DFT results

benzene adsorbed on bare NiSi(010), in the setting Pnma, whose b is the shortest axis, coverage 0.89 per nm², intact
functional: vdW-DF2
remark: the thin slab distorts; the surface is metastable, as it has a lower form
d_min(C_ads-Si_surf): 2.00 Å

elementary step C₂H₅* → CH₃* + CH₂* on Si-terminated RhSi(011) in the MnP structure (b < a < c setting)
functional: harmonic transition-state theory on optB88-vdW//rev-vdW-DF2
remark: the same calculation in rev-vdW-DF2 missed its lab check on barriers
log10 k_fwd (s⁻¹) at 200 °C: -10.9
log10 k_fwd (s⁻¹) at 300 °C: -6.7
log10 k_fwd (s⁻¹) at 400 °C: -3.8
300 °C reverse rate constant per site at unit coverages, log10(k/s⁻¹): -4.7

amorphous Si₃N₄, surface groups: 4.3 NH₂/nm² + 4.3 NH/nm², reaction N-H* + Hf(OtBu)4 → N-Hf(OtBu)3* + tBuOH (Hf(OtBu)4 = tetrakis(tert-butoxo)hafnium) at a full inhibitor layer of acetic acid (bound by AcOH + NH2* → C2H3O2* + NH3; 4.3 per nm²), less one molecule per cell,, 1.16 nm² cell, gas at 10 Pa
functional: transition-state theory on ωB97M-V//r²SCAN+rVV10
remark: not checked against measurements; crowded by its periodic images; its edge-sharing tetrahedra may be unusually reactive; one patch of a glass that a learned potential made; the slab has a lower form; with estimated vibrations
base-10 logarithm of the per-site net rate in s⁻¹ at 150 °C, assuming no competing reactions: -16.2
base-10 logarithm of the per-site net rate in s⁻¹ at 250 °C, assuming no competing reactions: -14.6
base-10 logarithm of the per-site net rate in s⁻¹ at 350 °C, assuming no competing reactions: -13.5

Pca2₁ Hf₀.₅Zr₀.₅O₂ with 6.25% La on cation sites and 3.12% F on anion sites, stress-free, one quasi-random Hf15Zr15La2O62F2 cell, uniform polarization reversal with the polar and spacer layers swapping roles
functional: r²SCAN+rVV10
mean anion–cation relative displacement: 0.548 Å
effective charge per anion over the polarisation reversal path: -1.91 e

gas-phase dissociation ZrCl3(acac)⁺ → ZrCl3 + acac⁺ (rearranged), acac: acetylacetonato
functional: ωB97M-V//ωB97X-D3(BJ)
remark: not checked against measurements
ΔE of dissociation at 0 K: 4.32 eV

reaction Ru(acac)(CO)* → Ru(acac)* + CO* on Ru(0001), acac: acetylacetonate
functional: RPBE//rev-vdW-DF2
activation energy from the adsorbed reactant: 0.83 eV

VN (vanadium nitride) (space group P-6m2, hexagonal), Co diffusion by exchange with a vacancy, on N's site, paired with a vacancy of N
functional: PBEsol on r²SCAN geometries
remark: the same calculation in r2SCAN missed its lab check; an upper bound; a lower path may be missing
Q at fixed vacancy concentration: 2.35 eV

Ge-doped polar orthorhombic (Pca2_1) ZrO₂ with Ge on 6.25% of the cation sites and uncompensated vacancies on 1.56% of the O sites, stress-free, one quasi-random Zr30Ge2O63 cell, uniform polarization reversal with oxygen crossing the cation planes, through Pbcm
functional: r²SCAN
remark: not checked against measurements
transition-state energy for polarization switching, relative to the initial polar state: 143.6 meV per formula unit
E_reversed − E_initial (dopants fixed in place): 4.5 meV per formula unit
P_s = ΔP/2 along the c axis: 74.0 μC/cm2

a-SiO₂ with 4.1 F atoms/nm², etch step (*O)2SiF2 + CF4(g) → (*O)SiF3 + *OCF3 (CF4 breaking the Si-O back bond), at the Si that starts bonded to F at 1.56, F at 1.58, O at 1.60 and O at 1.61 Å, whose 1.61 Å bond breaks, 1.45 nm² cell
functional: RPBE//r²SCAN+rVV10
remark: not checked against measurements; one patch of a glass that a learned potential made; one site of one small amorphous model; the surface is metastable, as it has a lower form
E_ads of the reactant (negative if bound): 0.27 eV
product energy relative to the separated reactants: 0.50 eV

two-atom system of uncharged Na and Cr in free space, lowest electronic state found, classical scattering by the repulsive part of the potential, Cr striking Na at rest, by laboratory energy
functional: scalar-relativistic r²SCAN
remark: not checked against measurements
nuclear stopping cross section per target atom at a projectile energy of 326 eV: 396 eV Å²
nuclear stopping cross section per target atom at a projectile energy of 979 eV: 628 eV Å²
nuclear stopping cross section per target atom at a projectile energy of 3262 eV: 961 eV Å²
nuclear stopping cross section per target atom at a projectile energy of 9785 eV: 1300 eV Å²

RuF⁺ formation from gas-phase RuOF (e⁻ + RuOF → RuF⁺ + O + 2e⁻)
functional: r²SCAN-D4//ωB97X-D3(BJ)
remark: not checked against measurements; a ground state's spin is unsure
thermochemical threshold E_th(0 K): 13.52 eV

Si-Si bond cleavage in SiH(SiH₃)(OH)-SiH₃ (a cluster model of silicon) by HF₂⁻ in aqueous solution, 3 further explicit waters, etchant at 1 mol/L, associative path
functional: ωB97M-V/SMD//B3LYP-D4
remark: this method missed its lab check
E_el(reactant complex) − E_el(separated reactants): -34.8 kJ mol⁻¹
electronic energy ΔE of transition state 1 (2 hydrogen transfers and Si–F bond formation) referenced to the free reactants: -5.8 kJ mol⁻¹
electronic energy of the first intermediate (adduct) relative to the separated reactants: -28.1 kJ mol⁻¹
electronic energy of the second transition state (Si–Si bond breaking) with respect to the isolated reactants: -5.0 kJ mol⁻¹
E_elec rel. to isolated reactants (2nd intermediate, bond broken, new group on centre): -2.9 kJ mol⁻¹
TS3 electronic energy relative to the sum of the isolated reactant energies (2-fold H transfer): 7.8 kJ mol⁻¹

amorphous InGaZnO₄ quenched at 270 K/ps, O atom (of a hydroxyl; neighbours In at 2.15 Å (which has 5 O), In at 2.18 Å (6 O), In at 2.43 Å (7 O); H at 0.978 Å; 0.98 Å from the defect) at interstitial H (charge +1; as a hydroxyl; nearest metals In at 2.6 Å, In at 2.7 Å, In at 2.8 Å, Ga at 2.8 Å and Zn at 2.9 Å)
functional: r²SCAN with half a core hole
remark: such values missed their lab check; a learned potential made the glass; includes a lasting rearrangement of the glass
chemical shift of the O K absorption edge onset vs. the same atom with the defect absent: 2.02 eV
O K-edge XAS spectral centroid relative to that of the same atom in the absence of the defect: 1.31 eV

H/Si(100)-(2×1) at one H per dimer atom, butanal adsorbed, 1.18 nm² cell
functional: r²SCAN+rVV10
shortest H–H distance between the molecule and the surface: 2.17 Å

outward diffusion of O at the Cu(110) surface, 1.8 O atoms/nm², from its most stable site up to 2.15 Å deep to that on the surface
functional: RPBE on rescaled rev-vdW-DF2 geometries
E_a (overall, without ZPE): 0.39 eV

one Ga atom on free-standing monolayer 1H-MoS2 with two neighbouring S vacancies in the upper face
functional: rev-vdW-DF2 on r²SCAN+rVV10 geometries
remark: not checked against measurements
ΔE‡ for downward passage through the sheet, relative to the landing site on the upper face: 3.69 eV
activation energy for passing through the sheet from below, starting from the landing site: 3.44 eV

two-atom system of uncharged Ar and Sb in free space, lowest electronic state found, classical scattering by the repulsive part of the potential, Ar striking Sb at rest, by laboratory energy
functional: scalar-relativistic r²SCAN
remark: not checked against measurements
nuclear stopping cross section per target atom at a projectile energy of 133 eV: 233 eV Å²
nuclear stopping cross section per target atom at a projectile energy of 398 eV: 408 eV Å²
nuclear stopping cross section per target atom at a projectile energy of 1328 eV: 692 eV Å²
nuclear stopping cross section per target atom at a projectile energy of 3984 eV: 1010 eV Å²

the gas-phase reaction As(NHtBu)3 → As(NH2)(NHtBu)2 + Me2C=CH2
functional: ωB97M-V//PBE0-D3(BJ)
remark: not checked against measurements
reaction enthalpy ΔH_r at T = 298 K: 68.8 kJ mol⁻¹
reaction Gibbs free energy at 298 K and 1 bar: 7 kJ mol⁻¹
reaction Gibbs free energy at 500 K and 1 bar: -37 kJ mol⁻¹
reaction Gibbs free energy at 700 K and 1 bar: -80 kJ mol⁻¹

the reaction CH3C(O)2CHC(CH3)O* → CH3C(CH)O* + CH3C(O)O* on Ir(111)
functional: r²SCAN+rVV10//rev-vdW-DF2
remark: not checked against measurements
reaction energy with each species adsorbed separately: -1.32 eV

wurtzite AlN with 33.3% In on the cation sublattice, (0001) film at 0% biaxial strain, one quasi-random Al32In16N48 cell, uniform polarization reversal through the layered hexagonal structure
functional: r²SCAN+rVV10
V_TS per cation: 22.41 Å^3
c/a ratio in the transition-state geometry: 1.519
theoretical E_g (at the transition state): 2.27 eV

a-Ga-Zn-O (cation ratio Ga:Zn = 1:2), O atom (neighbours Ga at 1.80 Å (which has 4 O), Zn at 2.02 Å (4 O), Zn at 2.02 Å (5 O)), defect-free, quenched sample 2
functional: r²SCAN ΔSCF
remark: not checked against measurements; a learned potential made the glass
O 1s core-level shift (CLS) from the mean O binding energy in the pristine film: -0.03 eV

wurtzite ZnO (space group P63mc), N on O's site, charge +1, spin 1, about C1 symmetry, nucleus: O with 4 Zn at 1.96 to 1.99 Å, 3.12 Å from the atom with the most spin
functional: r²SCAN on HSE06 geometries
remark: this charge is never the stable one
quadrupolar coupling constant χ of oxygen-17: -0.59 MHz
site spin magnetisation (Voronoi-cell integration): 0.043 electrons

two-atom system of uncharged Mg and Pt in free space, lowest electronic state found, relative to the separate atoms
functional: scalar-relativistic PBE0
remark: not checked against measurements; lacks spin-orbit coupling, which matters here
interaction energy ΔE_int at 1.5 Å: 10.32 eV
interaction energy ΔE_int at 1.6 Å: 5.739 eV
interaction energy ΔE_int at 1.8 Å: 0.740 eV
interaction energy ΔE_int at 2 Å: -1.295 eV
interaction energy ΔE_int at 2.2 Å: -1.924 eV

Ru on Al's site in a stack of amorphous Al2O3 between Ru(0001) electrodes, 2.0 Å from the electrode's outer plane at interface 1, at a site bonded to 3 O + 2 Ru, 10.5×10¹³ per cm²
functional: LAK
remark: one site in one model; only its sign was checked against measurements
electron barrier shift (positive for an increase in effective work function): 0.47 eV

m-zirconia, La_{Zr} center, charge 0, spin 1/2, about C1 symmetry, nucleus: Zr with 7 O at 2.01 to 2.34 Å, 2.12 Å from the atom with the most spin
functional: HSE
remark: a lower, rearranged state exists; the isotropic part is numerically unsure by about 3 MHz; the isotropic part lacks core polarization
⁹¹Zr hyperfine interaction tensor eigenvalue closest to zero: 13.5 MHz
⁹¹Zr principal hyperfine coupling constant of intermediate magnitude: 16.0 MHz
largest-magnitude principal value of the ⁹¹Zr hyperfine tensor: 17.6 MHz

amorphous phase of In-Ga-Zn-O with 5:1:6 cation stoichiometry, O atom (neighbours In at 2.08 Å (which has 5 O), Ga at 2.09 Å (5 O), In at 2.12 Å (5 O), Zn at 2.14 Å (5 O)), defect-free, quenched sample 4, 1 eV broadening, energy scale calibrated to ZnO's measured peak
functional: r²SCAN with a full core hole
remark: not checked against measurements; a learned potential made the glass
maximum cross-section σ_max of the 1st of 4 O K-edge absorption peaks: 1.06 Mb
X-ray absorption cross-section σ at the 2nd of 4 O K-edge peaks: 0.68 Mb
σ_abs at the 3rd of 4 O K-edge peaks: 0.67 Mb
O K-edge XAS peak cross-section (peak 4 of 4): 0.39 Mb

amorphous phase of In-Ga-Zn-O with 1:1:2 cation stoichiometry, O atom (bonded to 2 In and 1 Zn; 2.68 Å from the defect) at interstitial H (charge +1; as a hydroxyl; nearest metals Zn at 2.2 Å, Zn at 2.5 Å, Zn at 2.5 Å, In at 2.7 Å and Zn at 3.1 Å)
functional: r²SCAN
remark: not checked against measurements; a learned potential made the glass; without the cell's charged background, about 0.2 eV higher per unit of positive charge; with the core hole its sign may differ
O 1s binding energy shift in the initial-state approximation, relative to the O mean in the pristine film: -0.52 eV
initial-state contribution to the O 1s binding energy shift, referenced to the same atom with no defect present: 0.10 eV

gas-phase reaction P(NMe2)2 → P(NMe2) + NMe2
functional: CCSD(T)//PBE0-D3(BJ)
remark: not checked against measurements
bond strength as the dissociation enthalpy at T = 298 K: 262.3 kJ mol⁻¹

amorphous HfO₂ surface with OH at an areal density of 6.7 nm⁻², Cl atom (bonded to Hf, and to Hf of the surface) of intact adsorbed HfCl4, coverage 0.84 per nm²
functional: r²SCAN ΔSCF on r²SCAN+rVV10 geometries
remark: not checked against measurements; one small patch, and a learned potential made the glass
ΔE_B(Cl 2p3/2) relative to Hf-bonded Cl in HfCl₄ gas: -2.93 eV
initial-state contribution to the chlorine 2p3/2 chemical shift from chlorine bonded to hafnium in HfCl₄ vapour: -1.75 eV
final-state effect on the Cl 2p3/2 core-electron binding energy shift from Cl bonded to Hf in gaseous HfCl₄: -1.18 eV

an O vacancy with added NH near the interface of amorphous SiO2 on amorphous InGaZnO4 (model 2), 6.6 Å into the amorphous InGaZnO4 from interface 1
functional: HSE
remark: one site in one model; the passivant doesn't stay bonded at the defect
spin-only total magnetic moment of the supercell, charge state +2: 0.00 μ_B

clean α-Al₂O₃(0001), surface Al atom (bonded to 3 O, and to C of the adsorbate; 0.3 Å above the adsorbate-free surface's top heavy atom) beside intact adsorbed benzene, coverage 0.73 per nm²
functional: HSE06 ΔSCF on r²SCAN+rVV10 geometries
remark: its calibration, in a metal, may not carry over
BE(Al 2p3/2) relative to E_vac of the surface prior to adsorption (single-line experimental calibration): 78.49 eV

bilayer of H-WSTe (Te-W-S from the bottom) on MoSe2 midway between AbA BaB and AbA CbC stacking, sites lettered from the bottom, anions in capitals, strained to a common lattice
functional: optB86b-vdW
remark: not checked against measurements
potential step ΔV (upper minus lower vacuum): -1248.2 mV